DFT results

| Crystal | Space group | Case | Method | Density of states within about 0.4 eV of the Fermi level [states/eV per atom] |
|---|---|---|---|---|
| Ru3ThB2 | P6/mmm | - | rev-vdW-DF2 | 0.689 |
| Al2PtIr | P4/mmm | Ir(Al)^0 defect, 32-atom supercell | GGA-PBE | 0.278 |